First-principles data

crystal & symmetry & functional & mean distance from the Cs site to its 12 nearest neighbours [Å] \\
\hline
Cs₂Li₄Ac₂BiSb₃ & Cm & HSE & 4.024 \\